- interstitial O near the interface of amorphous Al2O3 on amorphous InGa3Zn2O8, 5.4 Å into the amorphous Al2O3 from interface 1, bonded to 1 Al + 1 O at charge 0, bonded to 3 Al at charge -2: HISS (remark: one site in one model; shallow levels aren't counted) preferred charge state for a Fermi level at the valence band top of amorphous InGa₃Zn₂O₈ 0.00 e, defect charge state with the Fermi level at the conduction band edge of amorphous InGa₃Zn₂O₈ -2 e